compound  symmetry  theory  result
CsPuHCl6  P1  r²SCAN+rVV10  NN H–Cl separation 1.36 Å; NN Pu–Cl separation 2.53 Å; NN Cs–Cl separation 3.50 Å
ZnMn5S8  F-43m  r2SCAN  NN Zn–S separation 2.34 Å; NN Mn–S separation 2.35 Å